DFT results

| compound | symmetry | system | functional | remark | result |
|---|---|---|---|---|---|
| amorphous InGaZnO4 | - | reaction Zn-O + H2O → Zn-OH + H-O of one molecule with one Zn-O bond, at one 1.97 Å bond picked for a low transition state, with the attacked Zn bonded to 4 O, and the leaving O to 2 Zn and 2 In at angles of 84°, 113° and 166° to the bond | rev-vdW-DF2 on r2SCAN+rVV10 geometries | barely checked against measurements; a learned potential made the glass; other bonds change too; probably about 0.2 eV too low, to judge by coupled cluster on molecules; the search is unsure in glasses with a metal; includes the molecule's move from another atom, where it may react more easily; the attacked bond doesn't fully break | ETS − E(lowest state of the molecule beside the bond) 0.37 eV |
| β-Si3N4(0001) with 6.0 NH2 and 6.0 NH per nm² | - | etch step (*N)2(*NH)SiF + PF3(g) → (*N)2SiF2 + *NH(PF2) (PF3 breaking the Si-N back bond (to *NH)), 1.50 nm² cell | HSE06-D3(BJ)//r2SCAN+rVV10 | not checked against measurements | product energy with respect to the separated reactants 2.63 eV |
| model SiOCH: methylated a-SiO₂, 2.8 Si-CH₃ nm⁻², 1.4 OH nm⁻² | - | bis(ethylcyclopentadienyl)ruthenium adsorbed on a full inhibitor layer of acetic acid (bound by AcOH + OH* → C2H3O2* + H2O; 0.7 per nm²), in-plane cell area 1.45 nm² | r2SCAN+rVV10 | one patch of a glass that a learned potential made; the slab may have a lower form | shortest hydrogen–oxygen distance, from the molecule to the surface 2.48 angstrom; z(Ru, precursor) − z(top heavy atom, undisturbed layer) 1.3 angstrom; Bader net charge of the adsorbate 0.02 e |
| amorphous HfO₂ with 6.7 OH/nm² | - | reaction Hf(NEtMe)4 → HfC12H32N4(H)* (in which the surface's O-H bond parts, with what it took from the surface in brackets; Hf(NEtMe)4 = tetrakis(ethylmethylamido)hafnium) at a full inhibitor layer of trimethoxy(propyl)silane (bound by Si(nPr)(OMe)3 + H* → SiC5H13O2* + CH4O; 2.5 per nm²), A = 1.19 nm², P = 10 Pa | transition-state theory on ωB97M-V//r2SCAN+rVV10 | not checked against measurements; an unconfirmed saddle; one patch of a glass that a learned potential made; with estimated vibrations | activation energy of the reaction from the adsorbed state, from the local Arrhenius slope at 250 °C 1.84 eV; log10 of the rate constant from the adsorbed state in s⁻¹ at 250 °C -8.3; log10(forward TOF / s⁻¹) at 250 °C, without the back reaction -17.6 |
| Ru (elemental ruthenium) | P6₃/mmc, hexagonal | unsupported (10-10) film with a thickness of 1.17 nm, made, 10 atomic planes, Ru termination top and bottom with bulk-truncated d12 = 0.78 Å, ordered N adsorption on the top side, coverage 8.7 atoms/nm² | DFT (r2SCAN) | magnetic here, unlike the bulk, perhaps spuriously; functionals differ widely on its moments | largest local magnetic moment on any atom 0.47 μB; lowest site magnetic moment (largest moment taken as positive) -0.01 μB; net magnetic moment per 11-atom cell (sum of atomic moments) 0.64 μB |